DFT results

Calculations on Nb$_{6}$PdSn intermetallic (Cmmm) with r2SCAN yield an enthalpy of formation of -0.14 eV atom⁻¹.
Calculations on BaLa2BeS5 (P21/c) with r2SCAN yield an enthalpy of formation of -2.26 eV atom⁻¹.
With r2SCAN+U, we obtain for MgFe4(PO4)4 (P-1) an enthalpy of formation of -2.24 eV atom⁻¹.
Calculations on C$_{28}$H$_{28}$N$_{2}$O$_{8}$ (P$\bar{1}$) with r2SCAN+rVV10 yield an enthalpy of formation of -0.28 eV atom⁻¹.
With r2SCAN+U+rVV10, we obtain for plutonium titanium iodide (PuTiI$_{4}$) (C2/m) an enthalpy of formation of -1.18 eV atom⁻¹.
Calculations on Rb3PmSb2Te6 (C2/m) with r2SCAN+rVV10 yield an enthalpy of formation of -0.96 eV atom⁻¹.
Calculations on Ca$_{2}$Bi intermetallic (P4/nmm) with r2SCAN+rVV10 yield an enthalpy of formation of -0.88 eV atom⁻¹.
Calculations on Ba$_{2}$Mg$_{5}$Zn$_{12}$ intermetallic (R$\bar{3}$m) with r2SCAN yield an enthalpy of formation of -0.13 eV atom⁻¹.
Calculations on lanthanum platinum germanide (La$_{2}$Pt$_{5}$Ge) (Cm) with r2SCAN yield an enthalpy of formation of -1.01 eV atom⁻¹.
With r2SCAN+rVV10, we obtain for thallium yttrium neptunium telluride (Tl$_{4}$Y$_{3}$NpTe$_{8}$) (R$\bar{3}$m) an enthalpy of formation of -1.19 eV atom⁻¹.
Calculations on Sr$_{6}$Sb$_{2}$PSe (P2$_{1}$/c) with r2SCAN+rVV10 yield an enthalpy of formation of -1.38 eV atom⁻¹.
Calculations on trigonal In$_{2}$S$_{3}$ with r2SCAN+rVV10 yield an enthalpy of formation of -0.74 eV atom⁻¹. When In2S3 (I41/amd) is measured, the formation enthalpy is -85 kcal/mol, or -0.737 eV/atom (298 K).
With r2SCAN+rVV10, we obtain for plutonium antimonide (Pu$_{3}$Sb) (Pm$\bar{3}$m) an enthalpy of formation of -0.65 eV atom⁻¹.
Calculations on lithium ruthenium fluoride (LiRuF$_{4}$) (P2$_{1}$/c) with r2SCAN yield an enthalpy of formation of -2.31 eV atom⁻¹.
With r2SCAN+U, we obtain for barium iron tungsten oxide (Ba$_{3}$Fe$_{2}$WO$_{9}$) (P6$_{3}$mc) an enthalpy of formation of -2.59 eV atom⁻¹.
With r2SCAN, we obtain for copper indium zirconium sulfide (CuInZrS$_{3}$) (P2$_{1}$/m) an enthalpy of formation of -1.09 eV atom⁻¹.
With r2SCAN, we obtain for yttrium iridium boride (YIr$_{4}$B$_{4}$) (P4$_{2}$/n) an enthalpy of formation of -0.62 eV atom⁻¹.
With r2SCAN, we obtain for tantalum platinum germanide (TaPtGe) (Pnma) an enthalpy of formation of -0.44 eV atom⁻¹.
Calculations on rubidium potassium neptunium fluoride (Rb$_{2}$KNpF$_{8}$) (I$\bar{4}$m2) with r2SCAN yield an enthalpy of formation of -3.39 eV atom⁻¹.
With r2SCAN+rVV10, we obtain for C$_{20}$H$_{20}$N$_{2}$O$_{6}$ (P$\bar{1}$) an enthalpy of formation of -0.26 eV atom⁻¹.
With r2SCAN, we obtain for YbCuBi intermetallic (P6$_{3}$/mmc) an enthalpy of formation of -0.54 eV atom⁻¹.
Calculations on YZrAu4Zn2 (P4/mmm) with r2SCAN yield an enthalpy of formation of -0.58 eV atom⁻¹.
With r2SCAN, we obtain for SrRuIn$_{4}$ intermetallic (Pmma) an enthalpy of formation of -0.35 eV atom⁻¹.
With r2SCAN+rVV10, we obtain for Rb$_{2}$PtBrCl$_{3}$ (Amm2) an enthalpy of formation of -1.54 eV atom⁻¹.